First-principles data

DFT-r2SCAN run on Lu₂CN (#123), (210) slab finished: surface energy γ = 1.37 J m-2